Compound; System; Theory; Remark; Interatomic distance from the attacked Si center to the leaving-group O [Å]; Distance between the attacked Si and the attacking H of the molecule [Å]; Attacking hydrogen–transferred hydrogen separation [Å]; Distance between the leaving O and the transferred H [Å]
amorphous Al2SiO5; reaction Si-O + H2 → Si-H + H-O of one molecule with one Si-O bond, at one 1.62 Å bond picked as typical, with the attacked Si bonded to 5 O, and the leaving O to 1 Si and 2 Al at angles of 93° and 132° to the bond, at the transition state; r2SCAN+rVV10; "a learned potential made the glass; other bonds change too; the attacked bond doesn't fully break"; 1.74; 2.49; 1.30; 1.04